First-principles data

MnNi14As (P4/mmm), neutral nickel monovacancy (VNi) (site 3 of 5), 32 atoms per supercell
functional: HISS
total magnetization of the cell: 29.16 Bohr magnetons
max. atomic spin moment ms: 4.065 Bohr magnetons

K2PbO3 (Cmc21), N substituting for O (next to 2 Pb), 1 in 18
functional: DFT-LDA
total magnetization of the cell: 1 Bohr magnetons
max. atomic spin moment ms: 0.806 Bohr magnetons